Calculations on the ligand transfer O* + SOBr2 → O-SOBr* + Br*, which hands Br to a top In atom (originally bonded to 5 O) on bare (111) facet of bixbyite-structured In$_2$O$_3$ (1.78 nm² slab cell) with r2SCAN+rVV10 yield a d_Br-In (new bond, product) of 2.61 Å and a d_S-O (new bond, product) of 1.56 Å.